{"compound": "orthorhombic lanthanum yttrium aluminum oxide La2YAl3O9", "space_group": "Cmmm", "system": "+3% biaxial strain parallel to (001)", "method": "PBE", "energy relative to the unstrained cell [meV/atom]": 20.15, "mean in-plane stress, positive in tension [GPa]": 9.698}